DFT results

CoNiPt2 in Cmmm; r²SCAN + SOC; MAE per unit volume: 2.51 MJ/m³; magnetocrystalline anisotropy (MCA): 0.42 meV per magnetic atom; magnetic anisotropy field HK: 7.6 T; magnetic hardness parameter κ: 2.14; theoretical maximum energy product: 137 kJ/m³
MgRhAsO6 in P-31c; r²SCAN + SOC; MAE per unit volume: -0.12 MJ/m³; magnetocrystalline anisotropy (MCA): -0.068 meV per magnetic atom
Co2Ge in P4/nmm; r²SCAN + SOC; MAE per unit volume: -0.24 MJ/m³; magnetocrystalline anisotropy (MCA): -0.028 meV per magnetic atom
Ca2Ni17 in R-3m; r²SCAN + SOC; MAE per unit volume: 0.70 MJ/m³; magnetocrystalline anisotropy (MCA): 0.060 meV per magnetic atom; magnetic anisotropy field HK: 3.4 T; magnetic hardness parameter κ: 1.80; theoretical maximum energy product: 54 kJ/m³